{"formula": "hafnium dioxide", "sg": "Pca2_1", "case": "Al_Hf–N_O pair, charge -1, spin 1/2, on the O site with 3 Hf at a mean 2.10 Å, about C1 symmetry, nucleus: Hf with 6 O at 2.02 to 2.31 Å and 1 N at 2.22 Å, 2.22 Å from the atom with the most spin, mean of 2 alike", "xc": "DD-PBE0 on HSE06 geometries", "remark": "the electron may be partly the host's own", "net spin on the atom (in its Voronoi cell) [electrons]": -0.004}
{"formula": "ZrSiO4", "sg": "I41/amd", "case": "F on O's site next to N on O's site, charge -1, spin 1/2, about Cs symmetry, nucleus: F with 1 Si at 1.67 Å and 2 Zr at 2.26 to 2.57 Å, part of the defect, 2.26 Å from the atom with the most spin", "xc": "PBEsol on HSE06 geometries", "remark": "this charge is never the stable one", "net spin on the atom (in its Voronoi cell) [electrons]": 0.029}
{"formula": "rutile stannic oxide", "case": "point defect Rh_Sn, charge +1, spin 1, about D2h symmetry, nucleus: Sn with 6 O at 2.06 to 2.08 Å, 5.87 Å from the atom with the most spin, mean of 4 alike", "xc": "PBEsol on HSE06 geometries", "net spin on the atom (in its Voronoi cell) [electrons]": 0.000}
{"formula": "m-zirconium oxide", "case": "point defect Mn_Zr, charge -1, spin 2, about C1 symmetry, nucleus: Mn with 6 O at 1.89 to 2.28 Å, part of the defect and with the most spin", "xc": "PBEsol on HSE06 geometries", "net spin on the atom (in its Voronoi cell) [electrons]": 3.671}
{"formula": "hexagonal lanthanum(III) oxide", "sg": "P-3m1", "case": "point defect Cu_La, charge +2, spin 1, about C1 symmetry, nucleus: La with 7 O at 2.29 to 2.70 Å, 2.69 Å from the atom with the most spin", "xc": "PBEsol on HSE06 geometries", "remark": "a lower, rearranged state exists", "net spin on the atom (in its Voronoi cell) [electrons]": 0.011}
{"formula": "zinc-blende indium(III) phosphide", "sg": "F-43m", "case": "P_In–P_In pair, charge +1, spin 1/2, about C1 symmetry, nucleus: P with 3 P at 2.24 to 2.27 Å, part of the defect, 5.02 Å from the atom with the most spin", "xc": "DD-PBE0 on HSE06 geometries", "remark": "this charge is never the stable one", "net spin on the atom (in its Voronoi cell) [electrons]": 0.004}
{"formula": "4H-silicon carbide", "case": "point defect Ca_Si, 4H polytype, charge +1, spin 3/2, on the quasi-cubic site of Si, about Cs symmetry, nucleus: Si with 4 C at 1.83 to 1.89 Å, 3.85 Å from the atom with the most spin, mean of 4 alike", "xc": "PBEsol on HSE06 geometries", "remark": "a state with opposed spins is lower; the ground state is unsure", "net spin on the atom (in its Voronoi cell) [electrons]": 0.008}
{"formula": "wurtzite gallium(III) nitride", "sg": "P6_3mc", "case": "Cd_Ga–Li_i pair, charge +1, spin 1/2, about Cs symmetry, nucleus: Cd with 4 N at 2.10 to 2.21 Å and 1 Li at 2.40 Å, part of the defect, 2.19 Å from the atom with the most spin", "xc": "DD-PBE0 on HSE06 geometries", "net spin on the atom (in its Voronoi cell) [electrons]": 0.035}
{"formula": "diamond cubic Si", "sg": "Fd-3m", "case": "interstitial Ca, charge 0, spin 1, about C3v symmetry, nucleus: Si with 4 Si at 2.31 to 2.49 Å and 1 Ca at 2.56 Å, 2.56 Å from the atom with the most spin, mean of 3 alike", "xc": "HSE06", "remark": "probably depends on the cell's size", "net spin on the atom (in its Voronoi cell) [electrons]": 0.031, "net s spin on the atom (in its PAW sphere) [electrons]": 0.010, "net p spin on the atom (in its PAW sphere) [electrons]": -0.001, "net d spin on the atom (in its PAW sphere) [electrons]": 0.004}
{"formula": "hafnon (hafnium orthosilicate)", "case": "La_Hf–H_i pair, charge +2, spin 1, about C1 symmetry, nucleus: Si with 4 O at 1.60 to 1.65 Å, 1.65 Å from the atom with the most spin", "xc": "DD-PBE0 on HSE06 geometries", "remark": "the defect's images may have set the spin's place", "net spin on the atom (in its Voronoi cell) [electrons]": -0.008}
{"formula": "HZO", "sg": "Pc", "case": "F_O–W_Hf pair, polar orthorhombic phase, Hf and Zr in alternate (001) planes, charge 0, spin 3/2, on the O site with 2 Hf and 1 Zr at a mean 2.11 Å, about C1 symmetry, nucleus: W with 5 O at 2.04 to 2.16 Å and 1 F at 2.20 Å, part of the defect and with the most spin", "xc": "r2SCAN on HSE06 geometries", "net spin on the atom (in its Voronoi cell) [electrons]": 2.136}
{"formula": "disilicon dinitride oxide", "sg": "Cmc2_1", "case": "point defect Co_Si, charge -2, spin 3/2, about C1 symmetry, nucleus: Co with 1 O at 1.87 Å and 3 N at 1.95 to 1.96 Å, part of the defect and with the most spin", "xc": "PBEsol on HSE06 geometries", "net spin on the atom (in its Voronoi cell) [electrons]": 2.454}
{"formula": "diamond-cubic Ge", "sg": "Fd-3m", "case": "P on Ge's site next to a vacancy of Ge, at the measured lattice, charge 0, spin 1/2, about Cs symmetry, nucleus: P with 3 Ge at 2.38 Å, part of the defect, 3.75 Å from the atom with the most spin", "xc": "DD-PBE0 on HSE06 geometries", "remark": "probably depends on the cell's size; sensitive to the k-mesh", "net spin on the atom (in its Voronoi cell) [electrons]": 0.006}
{"formula": "β-gallia", "sg": "C2/m", "case": "Ca_Ga–Cl_O pair, charge +1, spin 1/2, on the O site with 3 Ga at a mean 1.91 Å and the Ga site with 6 O at a mean 2.00 Å, about C1 symmetry, nucleus: Ca with 5 O at 2.11 to 2.36 Å and 1 Cl at 2.55 Å, part of the defect, 2.36 Å from the atom with the most spin", "xc": "DD-PBE0 on HSE06 geometries", "net spin on the atom (in its Voronoi cell) [electrons]": -0.003}
{"formula": "wurtzite AlN", "sg": "P63mc", "case": "Mg on Al's site next to Ti on Al's site, charge +1, spin 1/2, about Cs symmetry, nucleus: Ti with 4 N at 1.88 to 1.93 Å, part of the defect, 4.99 Å from the atom with the most spin", "xc": "PBEsol on HSE06 geometries", "net spin on the atom (in its Voronoi cell) [electrons]": 0.002}
{"formula": "ZB gallium(III) arsenide", "case": "point defect Pt_Ga, charge 0, spin 3/2, about Td symmetry, nucleus: Ga with 4 As at 2.45 to 2.46 Å, 6.92 Å from the atom with the most spin, mean of 12 alike", "xc": "r2SCAN on HSE06 geometries", "remark": "the ground state is unsure", "net spin on the atom (in its Voronoi cell) [electrons]": 0.001}
{"formula": "alpha-quartz germanium oxide", "sg": "P3_121", "case": "F_O–F_O pair, charge +1, spin 1/2, about C1 symmetry, nucleus: F with 1 Ge at 1.72 Å, part of the defect, 3.2 Å from the atom with the most spin", "xc": "r2SCAN on HSE06 geometries", "remark": "this charge is never the stable one", "net spin on the atom (in its Voronoi cell) [electrons]": 0.000}
{"formula": "beta-silicon nitride", "case": "B_Si–Ge_Si pair, charge 0, spin 1/2, about Cs symmetry, nucleus: Si with 4 N at 1.70 to 1.81 Å, 1.81 Å from the atom with the most spin", "xc": "PBEsol on HSE06 geometries", "net spin on the atom (in its Voronoi cell) [electrons]": 0.003}
{"formula": "zinc-blende SiGe", "case": "point defect Y_Si, an ordered alloy, charge 0, spin 1/2, about Cs symmetry, nucleus: Ge with 3 Si at 2.37 to 2.39 Å and 1 Y at 2.82 Å, part of the defect and with the most spin", "xc": "PBEsol on HSE06 geometries", "remark": "sensitive to the k-mesh", "net spin on the atom (in its Voronoi cell) [electrons]": 0.155}
{"formula": "bixbyite yttrium(III) oxide", "case": "point defect Ti_Y, charge +2, spin 1/2, on the Y site with 6 O at a mean 2.28 Å, about C1 symmetry, nucleus: Y with 6 O at 2.21 to 2.39 Å, 2.32 Å from the atom with the most spin", "xc": "DD-PBE0 on HSE06 geometries", "net spin on the atom (in its Voronoi cell) [electrons]": -0.007}
{"formula": "zinc-blende gallium(III) phosphide", "case": "point defect Ti_Ga, charge -1, spin 1, about Td symmetry, nucleus: Ga with 4 P at 2.35 to 2.36 Å, 7.72 Å from the atom with the most spin, mean of 12 alike", "xc": "HSE06", "net spin on the atom (in its Voronoi cell) [electrons]": 0.001}
{"formula": "low quartz (silicon dioxide)", "case": "N_O–Na_i pair, charge +1, spin 1/2, about C1 symmetry, nucleus: Si with 3 O at 1.59 to 1.63 Å and 1 N at 1.72 Å, 1.72 Å from the atom with the most spin", "xc": "HSE06", "net spin on the atom (in its Voronoi cell) [electrons]": 0.006, "net s spin on the atom (in its PAW sphere) [electrons]": -0.004, "net p spin on the atom (in its PAW sphere) [electrons]": -0.007, "net d spin on the atom (in its PAW sphere) [electrons]": 0.006}
{"formula": "alpha-Al2O3", "sg": "R-3c", "case": "Os on Al's site, charge 0, spin 1/2, about C3 symmetry, nucleus: Os with 6 O at 2.02 to 2.04 Å, part of the defect and with the most spin", "xc": "DD-PBE0 on HSE06 geometries", "net spin on the atom (in its Voronoi cell) [electrons]": 0.795}